Relaxed structures from a DFT study of vanadium (V, which isn't a vacancy) on Si's site next to interstitial H in SiC (P63mc)

They can include metastable forms and reference structures, such as a clean host or a free molecule. Learned potentials proposed many of the starting structures, and made any amorphous part.

A periodic cell (C200HSi199V, net moment 2 μB), relaxed in r2SCAN:
401
Lattice="15.3894 0 0 -7.6947 13.3276 0 0 0 20.1543" pbc="T T T"
Si 0 0.002 0.001
Si 3.078 0.001 0.003
Si 6.157 0 -0.001
Si 9.234 0 -0.002
Si -1.538 2.665 0.001
Si 1.539 2.666 0.003
Si 4.617 2.665 0.004
Si 7.696 2.666 0
Si -3.078 5.331 0
Si 0.001 5.331 0.003
Si 3.077 5.332 0.004
Si 6.157 5.332 0.003
Si 9.234 5.332 0
Si -4.617 7.997 0
Si -1.54 7.998 0
Si 1.539 7.998 -0.001
Si 4.618 7.998 0
Si 7.695 7.997 0
Si -6.156 10.662 0
Si -3.078 10.661 0
Si 0 10.663 -0.001
Si 3.078 10.663 -0.002
C -0.002 0.001 1.892
C 3.077 0.002 1.894
C 6.156 -0.001 1.886
C 9.233 0 1.887
C 12.309 -0.001 1.883
C -1.539 2.664 1.892
C 1.538 2.665 1.893
C 4.614 2.664 1.895
C 7.694 2.666 1.888
C 10.771 2.666 1.886
C 0.001 5.33 1.894
C 3.075 5.33 1.895
C 6.155 5.331 1.89
C 9.233 5.331 1.889
C 12.31 5.331 1.888
C -4.618 7.996 1.889
C -1.541 7.997 1.887
C 1.538 7.998 1.886
C 4.617 7.997 1.888
C 7.694 7.996 1.889
C -3.079 10.661 1.887
C -0.001 10.662 1.887
C 3.077 10.662 1.887
C 6.155 10.661 1.886
C 9.232 10.661 1.888
Si 0.002 1.778 2.526
Si 3.073 1.779 2.528
Si 6.157 1.775 2.517
Si 9.233 1.776 2.517
Si 12.308 1.775 2.514
Si -1.542 4.443 2.518
Si 1.538 4.438 2.528
Si 4.617 4.443 2.521
Si 7.694 4.442 2.52
Si 10.771 4.442 2.519
Si -3.079 7.108 2.519
Si -0.001 7.111 2.516
Si 3.076 7.11 2.517
Si 6.155 7.108 2.52
Si 9.233 7.108 2.52
Si -4.618 9.773 2.519
Si -1.539 9.774 2.518
Si 1.538 9.774 2.518
Si 4.615 9.774 2.517
Si 7.693 9.773 2.519
Si -6.157 12.437 2.518
Si -3.076 12.438 2.516
Si 0 12.439 2.518
Si 3.076 12.439 2.516
Si 6.152 12.437 2.514
C 0.001 1.778 4.43
C 3.07 1.779 4.433
C 6.157 1.773 4.409
C 9.231 1.775 4.411
C 12.303 1.773 4.405
C -1.543 4.443 4.411
C 1.536 4.435 4.433
C 4.616 4.442 4.414
C 7.693 4.442 4.416
C 10.77 4.442 4.414
C -3.08 7.108 4.414
C -0.001 7.113 4.407
C 3.075 7.111 4.409
C 6.154 7.107 4.416
C 9.232 7.107 4.415
C -4.618 9.773 4.414
C -1.54 9.774 4.412
C 1.537 9.774 4.413
C 4.613 9.773 4.411
C 7.692 9.773 4.414
C -6.158 12.436 4.411
C -3.074 12.436 4.407
C -0.001 12.438 4.413
C 3.074 12.437 4.411
C 6.148 12.435 4.405
Si 4.623 2.663 5.032
Si 7.694 2.664 5.036
Si 10.768 2.663 5.034
Si 13.836 2.662 5.026
Si -0.006 5.34 5.028
Si 3.078 5.338 5.032
Si 6.154 5.331 5.04
Si 9.232 5.33 5.039
Si 12.309 5.331 5.038
Si -1.541 7.998 5.036
Si 1.537 7.998 5.036
Si 4.614 7.997 5.036
Si 7.693 7.996 5.039
Si 10.771 7.996 5.038
Si -3.078 10.66 5.036
Si -0.001 10.662 5.037
Si 3.075 10.661 5.036
Si 6.151 10.659 5.034
Si 9.232 10.66 5.038
Si -4.612 13.318 5.028
Si -1.539 13.325 5.036
Si 1.537 13.326 5.036
Si 4.612 13.325 5.033
Si 7.685 13.318 5.026
Si 1.534 2.663 5.08
C 4.632 2.658 6.91
C 7.695 2.663 6.924
C 10.763 2.662 6.922
C 13.822 2.658 6.901
C 3.079 5.348 6.91
C 6.154 5.33 6.93
C 9.231 5.33 6.928
C 12.308 5.331 6.928
C -0.009 5.354 6.903
C -1.542 8.001 6.924
C 1.536 7.998 6.925
C 4.614 7.999 6.924
C 7.692 7.995 6.928
C 10.771 7.996 6.928
C -3.076 10.658 6.924
C -0.001 10.662 6.926
C 3.074 10.661 6.925
C 6.148 10.656 6.922
C 9.232 10.659 6.928
C -4.602 13.309 6.903
C -1.539 13.325 6.925
C 1.536 13.326 6.925
C 4.611 13.324 6.923
C 7.673 13.308 6.901
C 1.53 2.661 7.038
Si 1.535 0.795 7.538
Si 13.844 0.885 7.548
Si -0.084 3.598 7.538
Si 3.14 3.59 7.549
Si 4.616 0.885 7.553
Si 7.693 0.887 7.557
Si 10.768 0.887 7.555
Si 6.163 3.551 7.56
Si 9.229 3.552 7.557
Si 12.294 3.552 7.556
Si -1.546 6.23 7.56
Si 1.535 6.221 7.553
Si 4.617 6.228 7.56
Si 7.693 6.219 7.56
Si 10.769 6.22 7.559
Si -3.079 8.885 7.558
Si -0.002 8.886 7.557
Si 3.075 8.885 7.557
Si 6.152 8.883 7.557
Si 9.231 8.882 7.559
Si -4.611 11.54 7.56
Si -1.54 11.549 7.557
Si 1.537 11.55 7.557
Si 4.613 11.548 7.555
Si 7.684 11.537 7.556
C 1.534 0.674 9.378
C 13.849 0.888 9.446
C 3.224 3.639 9.397
C -0.189 3.657 9.378
C 4.614 0.887 9.452
C 7.695 0.886 9.454
C 10.768 0.887 9.452
V 1.498 2.642 9.513
C 6.18 3.551 9.457
C 9.228 3.554 9.453
C 12.272 3.553 9.45
C -1.555 6.247 9.456
C 1.536 6.218 9.452
C 4.626 6.242 9.457
C 7.694 6.22 9.455
C 10.767 6.221 9.454
C -3.08 8.884 9.453
C -0.002 8.888 9.454
C 3.076 8.887 9.454
C 6.153 8.881 9.453
C 9.232 8.88 9.454
C -4.601 11.524 9.456
C -1.538 11.549 9.454
C 4.612 11.548 9.452
C 7.673 11.517 9.45
C 1.537 11.55 9.453
Si 12.309 -0.001 10.071
Si 4.639 2.669 10.079
Si 7.702 2.663 10.079
Si 10.756 2.664 10.077
Si 13.813 2.675 10.069
Si -0.021 5.349 10.079
Si 3.091 5.349 10.079
Si 6.156 5.332 10.077
Si 9.231 5.33 10.076
Si 12.305 5.333 10.073
Si -1.545 8.007 10.079
Si 1.537 7.997 10.076
Si 4.618 8.004 10.079
Si 7.693 7.995 10.076
Si 10.771 7.996 10.076
Si 6.146 10.65 10.077
Si -3.072 10.652 10.079
Si 0 10.663 10.077
Si 3.075 10.662 10.076
Si 9.232 10.656 10.073
Si -4.612 13.301 10.079
Si -1.54 13.326 10.076
Si 1.537 13.325 10.076
Si 7.684 13.291 10.069
H 2.06 2.967 11.131
C 3.082 0 11.974
C 6.157 0 11.968
C 9.234 0 11.967
C 12.312 0.001 11.963
C -1.54 2.67 11.958
C 4.62 2.664 11.975
C 7.699 2.665 11.969
C 10.772 2.665 11.967
C -3.078 5.332 11.965
C 0.002 5.335 11.974
C 3.078 5.336 11.975
C 6.155 5.331 11.968
C 9.233 5.331 11.966
C -4.617 7.997 11.966
C -1.539 8.001 11.969
C 1.539 7.998 11.968
C 4.618 8.001 11.969
C 7.694 7.997 11.966
C -6.155 10.662 11.965
C -3.075 10.66 11.969
C 0.001 10.663 11.967
C 3.078 10.663 11.967
C 6.154 10.662 11.967
C -7.692 13.325 11.958
C 1.58 2.69 12.088
Si -0.003 1.775 12.56
Si 6.163 1.777 12.6
Si 9.236 1.776 12.6
Si 12.312 1.777 12.594
Si -1.539 4.446 12.597
Si 4.618 4.444 12.604
Si 7.695 4.443 12.598
Si 10.773 4.443 12.596
Si -3.078 7.109 12.596
Si -0.002 7.115 12.6
Si 3.081 7.115 12.6
Si 6.156 7.109 12.598
Si 9.234 7.108 12.596
Si -4.616 9.774 12.596
Si -1.537 9.775 12.601
Si 1.54 9.776 12.597
Si 4.617 9.776 12.6
Si 7.695 9.774 12.596
Si -6.153 12.438 12.597
Si -3.074 12.435 12.6
Si 0.002 12.439 12.597
Si 3.079 12.44 12.596
Si 6.156 12.44 12.594
Si 3.117 1.755 12.652
Si 1.539 4.488 12.652
C 0.012 1.784 14.471
C 3.094 1.77 14.527
C 6.161 1.778 14.497
C 9.237 1.778 14.495
C 12.316 1.779 14.49
C -1.536 4.446 14.494
C 4.617 4.443 14.501
C 7.696 4.443 14.494
C 10.774 4.444 14.492
C 1.541 4.46 14.527
C -3.077 7.109 14.493
C 0 7.112 14.497
C 3.081 7.113 14.497
C 6.157 7.109 14.494
C 9.235 7.109 14.492
C -4.616 9.774 14.493
C -1.537 9.775 14.496
C 1.541 9.776 14.494
C 4.619 9.777 14.495
C 7.696 9.775 14.492
C -6.152 12.44 14.494
C -3.074 12.438 14.497
C 0.002 12.44 14.494
C 3.081 12.441 14.492
C 6.159 12.443 14.49
Si 0.005 0.006 15.109
Si 6.159 0 15.119
Si 9.236 0.001 15.116
Si 12.315 0.002 15.114
Si -1.532 2.668 15.109
Si 1.545 2.669 15.123
Si 4.628 2.667 15.131
Si 7.699 2.667 15.118
Si 10.776 2.667 15.115
Si -3.077 5.333 15.116
Si -0.004 5.34 15.13
Si 3.085 5.34 15.131
Si 6.158 5.333 15.119
Si 9.235 5.332 15.115
Si -4.616 7.997 15.115
Si -1.539 7.999 15.118
Si 1.54 8 15.119
Si 4.62 8 15.118
Si 7.696 7.998 15.115
Si -6.154 10.663 15.116
Si -3.076 10.661 15.118
Si 0.002 10.663 15.117
Si 3.08 10.664 15.116
Si 6.158 10.665 15.115
Si -4.612 13.32 15.13
C 0.003 0.004 17.001
C 6.157 0.001 17.007
C 9.235 0.001 17.005
C 12.314 0.002 17.003
C -1.534 2.666 17.001
C 1.541 2.667 17.01
C 4.622 2.668 17.016
C 7.697 2.667 17.007
C 10.775 2.667 17.004
C -3.077 5.332 17.006
C -0.002 5.335 17.015
C 3.082 5.335 17.016
C 6.158 5.333 17.009
C 9.235 5.332 17.005
C -4.616 7.997 17.005
C -1.539 7.997 17.007
C 1.54 7.998 17.007
C 4.619 7.998 17.007
C 7.696 7.998 17.005
C -6.154 10.663 17.006
C -3.077 10.662 17.007
C 0.001 10.663 17.006
C 3.079 10.664 17.005
C 6.158 10.664 17.004
C -4.615 13.325 17.015
Si 1.54 0.889 17.639
Si 4.619 0.889 17.641
Si 7.697 0.89 17.636
Si 10.774 0.89 17.634
Si 13.853 0.89 17.633
Si 0.001 3.555 17.639
Si 3.081 3.556 17.642
Si 6.16 3.556 17.642
Si 9.236 3.555 17.635
Si 12.315 3.554 17.634
Si -1.54 6.222 17.641
Si 1.54 6.222 17.641
Si 4.62 6.222 17.642
Si 7.697 6.221 17.636
Si 10.773 6.22 17.635
Si -3.078 8.885 17.636
Si 0 8.886 17.636
Si 3.079 8.887 17.636
Si 6.158 8.887 17.635
Si 9.234 8.886 17.635
Si -4.616 11.549 17.641
Si -1.538 11.551 17.636
Si 1.54 11.552 17.635
Si 4.618 11.552 17.634
Si 7.696 11.554 17.634
C 1.539 0.889 19.534
C 4.617 0.889 19.535
C 7.695 0.889 19.531
C 10.773 0.889 19.529
C 13.851 0.889 19.529
C 0.001 3.554 19.534
C 3.078 3.554 19.536
C 6.156 3.555 19.536
C 9.234 3.555 19.53
C 12.313 3.554 19.53
C -1.539 6.22 19.535
C 1.539 6.22 19.535
C 4.618 6.22 19.536
C 7.695 6.22 19.532
C 10.773 6.22 19.531
C -3.079 8.885 19.531
C 0 8.886 19.531
C 3.079 8.886 19.531
C 6.157 8.886 19.53
C 9.234 8.885 19.531
C -4.617 11.551 19.535
C -1.539 11.551 19.531
C 1.539 11.551 19.53
C 4.617 11.551 19.529
C 7.695 11.553 19.53
Si 12.311 0 20.15
Si 10.773 2.666 20.152
Si 6.156 10.663 20.152
